{"formula": "reaction Ru(acac)(CO)2* → Ru(acac)(CO)* + CO* on Al/Ru-terminated RuAl(110)", "case": "acac: acetylacetonate", "xc": "rev-vdW-DF2", "Ru-O bond length in the transition state (breaking bond) [Å]": 2.69, "absolute value of the transition-state imaginary frequency, frozen slab [cm⁻¹]": 171, "total net Bader charge of the adsorbed species in the TS geometry [e]": -2.14, "zero-point energy contribution to the forward activation barrier [eV]": -0.04}
{"formula": "aqueous Si-Ge scission with HF as the etching species (SiH2(GeH3)-GeH3 cluster for SiGe)", "case": "associative pathway, 6 additional explicit waters, etchant concentration 1 mol/L", "xc": "LC-ωPBE-D3(BJ)/SMD//B3LYP-D4", "remark": "this method missed its lab check; in ωB97M-V/SMD it lies below a neighboring minimum, so is no barrier from that side", "relative Gibbs energy of the third transition state (hydrogen transfer, 25 °C, separated reactants = 0) [kJ mol⁻¹]": 103.0}
{"formula": "non-crystalline HfO2 on top of a single WSe2 monolayer", "case": "Hf atom (bonded to 6 O at 1.97 to 2.29 Å; 3.3 Å from the defect's centre; 3.2 Å into the amorphous HfO2 from the interface) at an O vacancy with added F (charge +1; 0.5 Å into the amorphous HfO2 from the interface) in a stack", "xc": "PBEsol ΔSCF on HSE06+D3(BJ) geometries", "remark": "atoms' shifts narrowly missed their lab check; one small model of the interface; includes a wider rearrangement of the stack; atoms move off their sites; the frozen core made Hf's shifts 21% too large in test molecules", "E_B − ⟨E_B⟩ for Hf 4f (average taken inside the amorphous HfO2 without the defect) [eV]": -0.19, "initial-state (IS) core-level shift ΔE_IS of Hf 4f, with the mean binding energy inside the defect-free amorphous HfO2 taken as zero [eV]": -0.25, "final-state contribution to the Hf 4f core-level shift relative to the mean line inside defect-free amorphous HfO2 [eV]": 0.06}
{"formula": "Al2SbAs", "sg": "P-4m2, #115", "case": "point defect Mo_Al, ordered alloy", "xc": "DD-RSH-CAM", "nearest-neighbour Mo–As distance, charge state +1 [Å]": 2.49, "off-center distance of the Mo dopant, charge state +1 [Å]": 0.12, "nearest-neighbour Mo–As distance, charge state 0 [Å]": 2.53, "off-center distance of the Mo dopant, charge state 0 [Å]": 0.31, "nearest-neighbour Mo–As distance, charge state -1 [Å]": 2.57, "off-center distance of the Mo dopant, charge state -1 [Å]": 0.22}
{"formula": "SiO2(101) (α-cristobalite, 4.9 single silanols/nm²)", "case": "band of the Hf-O stretch of OH bonded to Al and Hf (mixed with the Al-O stretch of OH bonded to Al and Hf; one mode per cell) at the reacting site after the step Hf-O-H* + AlMe3 → Hf-O-AlMe2* + CH4 (earlier: HfCl4 binds at O-H and loses Cl as HCl, then H2O replaces the grafted group's Cl with OH, releasing HCl (three times)), 1.6 nm² supercell", "xc": "r2SCAN+rVV10", "remark": "such values missed their lab check in r2SCAN+rVV10; the product may have lower forms", "wave number (harmonic) [cm⁻¹]": 520}
{"formula": "SiH2I2* dissociation to SiH2I* + I* on the (10-12) face of Si-terminated TaSi2 carrying 3.9 N(CH3)2 per nm²", "case": "1.53 nm² surface supercell", "xc": "optB88-vdW//rev-vdW-DF2", "remark": "the same calculation in rev-vdW-DF2 missed its lab check on clean surfaces' barriers; the surface itself rearranges; the layer rearranges into a higher form than its reference, and a lower one may exist; an adsorbed state may be short-lived; only an estimate, as no saddle converged", "reverse E_a relative to isolated adsorbed products [eV]": 1.45}
{"formula": "In-site-doped InAs (F-43m) with 5.6×10²⁰ Zr atoms per cm³ (3.12% of that sublattice)", "case": "periodic array of neutral dopants, at the undoped r2SCAN+rVV10 lattice, site symmetry 222, no spin-orbit coupling", "xc": "r2SCAN meta-GGA", "remark": "not checked against measurements; another form is close in energy, and other methods may prefer it; dopant states pin the Fermi level, so the carrier count is an estimate", "Fermi level position above the CBM [eV]": 0.850}
{"formula": "vapor-phase ligand metathesis of GaHF2 with SiH4 giving GaH2F and SiH3F", "xc": "transition-state theory with Eckart tunneling on PBE0-D3(BJ)//ωB97X-D3(BJ)", "remark": "not checked against measurements", "log10 of the bimolecular rate constant in cm³/(molecule·s) at 100 °C (high-pressure limit)": -15.9, "log10 of the bimolecular rate constant in cm³/(molecule·s) at 200 °C (high-pressure limit)": -15.3, "log10 of the bimolecular rate constant in cm³/(molecule·s) at 300 °C (high-pressure limit)": -14.9, "log10 of the bimolecular rate constant in cm³/(molecule·s) at 400 °C (high-pressure limit)": -14.5}
{"formula": "amorphous In-Ga oxide (In:Ga = 1:5)", "case": "O atom (bonded to 1 In and 2 Ga; 2.45 Å from the defect) at an O vacancy (charge +2; the missing O was bonded to 1 In and 2 Ga; nearest metals Ga at 2.1 Å, Ga at 2.3 Å, In at 2.4 Å, Ga at 3.1 Å and Ga at 3.2 Å)", "xc": "r2SCAN meta-GGA", "remark": "not checked against measurements; a learned potential made the glass; includes a lasting rearrangement of the glass; without the cell's charged background, about 0.2 eV higher per unit of positive charge; with the core hole its sign may differ", "initial-state O 1s binding energy relative to the average for oxygen in the defect-free film [eV]": 0.04, "O 1s binding energy shift in the initial-state approximation, relative to the same atom without the defect [eV]": 0.22}
{"formula": "CdMg3Te4", "sg": "P-43m, #215", "case": "point defect Sb_Mg, ordered alloy", "xc": "r2SCAN+rVV10", "Bader charge on Sb for defect charge state q = +2 [e]": 0.65, "Bader charge on Sb for defect charge state q = +1 [e]": 0.68, "Bader charge on Sb for defect charge state q = 0 [e]": 0.43, "Bader charge on Sb for defect charge state q = -1 [e]": -0.03}
{"formula": "amorphous oxide with a metal composition of In:Ga:Zn = 5:1:6", "case": "O atom (bonded to 1 In and 3 Zn; 3.74 Å from the defect) at an O vacancy (charge +2; the missing O was bonded to 2 In and 2 Zn; nearest metals Zn at 2.1 Å, In at 2.2 Å, In at 2.6 Å, Zn at 2.8 Å and Zn at 3.1 Å)", "xc": "HSE06 on r2SCAN geometries", "remark": "such values missed their lab check; a learned potential made the glass; the sign means little, as η is near 1", "C_Q(¹⁷O) [MHz]": -1.55}
{"formula": "the gas-phase dissociation SiMe3(hfac)⁺ (in loosely held pieces) → SiMe2(hfac) + CH3⁺", "case": "hfac: hexafluoroacetylacetonato", "xc": "ωB97M-V//ωB97X-D3(BJ)", "remark": "not checked against measurements", "energy of dissociation at 0 K [eV]": 2.77}
{"formula": "GaN(0001) with θ(OH) = 0.75 and θ(H2O) = 0.25 per top-layer Ga atom", "case": "reaction O-H* + Ti(NMe2)4 → O-Ti(NMe2)3* + HNMe2 (first ligand exchange), surface cell area 1.05 nm²", "xc": "r2SCAN+rVV10", "remark": "other bonds change too; the polar slab has an unscreened field; the saddle covers only a later part of the step; the saddle may be that of another motion", "net charge of the reacting H atom from Bader analysis of the transition state [e]": 0.49, "net charge of the reacting Ti atom from Bader analysis of the transition state [e]": 2.07, "net charge of the reacting N atom from Bader analysis of the transition state [e]": -1.15}
{"formula": "ZnF2(101)", "case": "reaction Zn(acac)* + F* → Zn vacancy + ZnF(acac)(g) at a top Zn atom (originally bonded to 5 F), 1.32 nm² cell", "xc": "ωB97M-V//r2SCAN+rVV10", "remark": "not checked against measurements", "energy required for desorption of the etch product [eV]": 3.53}
{"formula": "amorphous indium gallium oxide with an atomic In:Ga ratio of 1:2", "case": "O atom (bonded to 2 In and 2 Ga; 2.80 Å from the defect) at an O vacancy (charge +2; the missing O was bonded to 2 In and 1 Ga; nearest metals In at 2.1 Å, Ga at 2.2 Å, In at 2.5 Å, In at 2.9 Å and In at 3.1 Å)", "xc": "LAK on r2SCAN geometries", "remark": "such values missed their lab check; a learned potential made the glass; includes a lasting rearrangement of the glass", "C_Q(¹⁷O) [MHz]": 3.13}
{"formula": "gaseous GeO(OH)2", "case": "name: dihydroxooxogermanium", "xc": "G0W0@ωB97X-D3(BJ)//ωB97X-D3(BJ)", "remark": "not checked against measurements", "binding energy of occupied level 8 counted down from the HOMO, degenerate levels counted once [eV]": 20.1, "binding energy of occupied level 9 counted down from the HOMO, degenerate levels counted once [eV]": 28.2, "binding energy of occupied level 10 counted down from the HOMO, degenerate levels counted once [eV]": 32.3}
{"formula": "amorphous Si2N2O", "case": "reaction Si-O + H2S → Si-SH + H-O of one molecule with one Si-O bond, at one 1.61 Å bond picked as typical, with the attacked Si bonded to 1 O and 3 N, and the leaving O to 2 Si at an angle of 163° to the bond", "xc": "PBE0-D3(BJ) on r2SCAN+rVV10 geometries", "remark": "a learned potential made the glass", "theoretical E_g(Γ) before the molecule arrives [eV]": 5.38, "theoretical cell bandgap at the Γ point with the molecule adjacent, prior to reaction [eV]": 5.41, "theoretical band gap E_g of the simulation cell (Γ point, product) [eV]": 5.20}
{"formula": "TiSi2", "sg": "Cmcm, #63", "case": "diffusion of interstitial helium, highest-lying saddle-point configuration for helium migration in the [001] direction, with 2 Ti and 4 Si beside the migrating atom", "xc": "r2SCAN meta-GGA", "minimum He-Ti distance [Å]": 1.81, "minimum He-Si distance [Å]": 2.26, "He offset from the nearest ideal Ti position [Å]": 1.66, "jump length of He [Å]": 1.77}
{"formula": "amorphous oxide with a metal composition of In:Ga:Zn = 2:3:1", "case": "O atom (bonded to 2 In and 1 Ga at 1.84 to 2.25 Å), undefected host, quenched structure no. 6", "xc": "r2SCAN with semicore states", "remark": "such values missed their lab check; a learned potential made the glass", "C_Q(¹⁷O) [MHz]": 4.45}
{"formula": "SiO2 layer on the 4H-SiC(1-100) surface", "case": "C atom (bonded to 1 H at 1.10 Å and 3 Si at 1.86 to 1.87 Å; bonded to the added H; 1.1 Å into the 4H-SiC from the interface) at interstitial H (charge 0; spin moment 1 μB; 0.1 Å into the 4H-SiC from the interface) in a stack", "xc": "r2SCAN ΔSCF on HSE06 geometries", "remark": "atoms' shifts narrowly missed their lab check; one small model of the interface; the mean of any spin-split line", "ΔE_B(C 1s) relative to the same atom in the defect-free system [eV]": -0.10}
{"formula": "two-Si-backed N dangling-bond trap near the Si3N4-on-Si(001) interface", "case": "3.0 Å into the amorphous Si3N4 from interface 1, total charge 0, reaction: N-H + H′2 → N-H′ + HH′", "xc": "r2SCAN+rVV10", "remark": "one path at one site in one model; not checked against measurements", "energy barrier from the initial state to the transition state [eV]": 2.00}
{"formula": "SiH2Cl2* dissociating to SiHCl2* + H* on Ni/Si-terminated NiSi(111) at 1.9 Me-amd/nm²", "case": "1.54 nm² cell, Me-amd: N,N'-dimethylacetamidinate", "xc": "harmonic transition-state theory on RPBE//rev-vdW-DF2", "remark": "the barrier may be too high, as the path starts above the reactants' lowest state; the layer rearranges into a higher form than its reference, and a lower one may exist; the search may have missed a lower arrangement of the layer; the saddle is mainly another motion than the bond's breaking", "log10 of the reactive sticking probability at 300 °C, assuming no blocking by the layer": -5.7}
{"formula": "the gas-phase ligand exchange Ni(acac)2 + Al(CH3)2Cl → Ni(acac)Cl + Al(acac)(CH3)2", "case": "acac: acetylacetonate", "xc": "PBE0-D3(BJ)//ωB97X-D3(BJ)", "remark": "not checked against measurements; a ground state's spin is unsure", "enthalpy change of the reaction at 298 K [kJ mol⁻¹]": -64.6}
{"formula": "IrSi", "sg": "Pnma", "case": "I migration by the interstitial mechanism, at rest I takes a site of Si and pushes that atom out, at the highest saddle for diffusion within the (100) plane, I next to 2 Ir and 5 Si, host Ir/Si displaced off the lattice sites", "xc": "r2SCAN meta-GGA", "minimum I-Ir distance [Å]": 2.42, "minimum I-Si distance [Å]": 2.49, "d(I–V_Si) with the vacancy at the nearest ideal Si site [Å]": 1.14, "off-centre distance of I from the nearest Ir vacancy site [Å]": 1.3}
{"formula": "GaInAs2", "case": "recoiling Ga atom, ZB with CuAu ordering, 4 As nearest neighbours, 144-atom cell, 0 K, PKA direction [-0.41 -1 -0.02], 41° off the nearest-neighbour bond, straight-line miss distance 1.3 Å at the As atom 4.7 Å ahead", "xc": "r2SCAN molecular dynamics", "remark": "not checked against measurements; the atoms were still rearranging at a trajectory's end; from the kinematics of one head-on collision with a free atom", "minimum incident Xe ion energy to transfer the threshold displacement energy (any surviving defect) [eV]": 26.2, "minimum electron kinetic energy to reach the recoil threshold for any residual lattice damage [keV]": 504}
{"formula": "Mo(110)/w-Al0.67Sc0.33N(0001)/Mo(110) capacitor in short circuit", "case": "8 cation planes thick, ordered alloy with zigzag chains of the rarer cation, bcc Mo strained to fit the film, abrupt single-domain model, with 1/3 H added for each outermost cation at its top interface, at the bottom electrode", "xc": "LDA on r2SCAN+rVV10 geometries", "remark": "the same calculation in r2SCAN+rVV10 missed its lab check; includes any change in the interface's bonding", "n-type SBH difference between polarization states (away from minus toward the electrode) [eV]": -0.27}
{"formula": "one bromine atom on suspended defect-free monolayer 1H-WSe2", "case": "atom at the site where it lands", "xc": "r2SCAN+rVV10", "out-of-plane distance from the sheet's midplane [Å]": 4.30, "q_Bader(Br) [e]": -0.33, "local magnetic moment of Br (PAW sphere) [Bohr magnetons]": 0.38, "minimum interatomic distance d_min between guest bromine and the sheet's selenium [Å]": 2.75, "maximum displacement of the membrane atoms [Å]": 0.06, "total magnetization [Bohr magnetons]": 1}
{"formula": "A-type La2O3", "case": "N_O-V_La pair, charge -3, spin 1/2, on the O site with 6 La at a mean 2.73 Å, about C1 symmetry, nucleus: O with 3 La at 2.28 to 2.31 Å, 3.44 Å from the atom with the most spin, mean of 2 alike", "xc": "r2SCAN on HSE06 geometries", "remark": "the sign means little, as η is near 1", "¹⁷O quadrupolar coupling constant C_Q [MHz]": 1.05}
{"formula": "θ-Al2O3", "case": "Ga_Al-H_i pair, charge -1, C1 symmetry, local vibrational mode: the highest of 3, an asymmetric Al-H-Al stretch", "xc": "r2SCAN meta-GGA", "harmonic frequency shift on replacing the defect's hydrogen with deuterium [cm⁻¹]": -588.9, "harmonic frequency ratio r = ω(H)/ω(D) for deuterium substitution of the defect's hydrogen": 1.397}
{"formula": "amorphous indium gallium oxide with an atomic In:Ga ratio of 2:1", "case": "Ga atom (bonded to 5 O; 3.38 Å from the defect) at interstitial H (charge -1; as a hydroxyl; nearest metals In at 2.1 Å, In at 2.4 Å, In at 2.4 Å, In at 2.7 Å and In at 2.8 Å)", "xc": "HSE06 on r2SCAN geometries", "remark": "such values missed their lab check; a learned potential made the glass; the structure isn't a minimum in HSE06; it may ionize in a larger cell; metals trap two of the electrons, and in HSE06 such forms are almost never as stable as charge +1", "quadrupole interaction constant C_Q of the ⁷¹Ga nucleus [MHz]": -18.4}
{"formula": "vapor-phase ligand metathesis of MoBr4 with BCl3 giving MoBr3Cl and BBrCl2", "xc": "transition-state theory with Eckart tunneling on r2SCAN-D4//ωB97X-D3(BJ)", "remark": "not checked against measurements; one step's saddle wasn't found in DFT", "log10 of the bimolecular rate constant in cm³/(molecule·s) at 100 °C (high-pressure limit)": -18.4, "log10 of the bimolecular rate constant in cm³/(molecule·s) at 200 °C (high-pressure limit)": -17.5, "log10 of the bimolecular rate constant in cm³/(molecule·s) at 300 °C (high-pressure limit)": -16.9, "log10 of the bimolecular rate constant in cm³/(molecule·s) at 400 °C (high-pressure limit)": -16.4}
{"formula": "Pt(MeCp)Me3 adsorbed on Si(111), with one Cl on each top Si atom", "case": "molecular adsorbate, areal density 0.87 nm⁻²", "xc": "ωB97M-V//r2SCAN+rVV10", "remark": "not checked against measurements", "adsorption energy, defined as E(adsorbate/surface) − E(surface) − E(free adsorbate) [eV]": -0.56}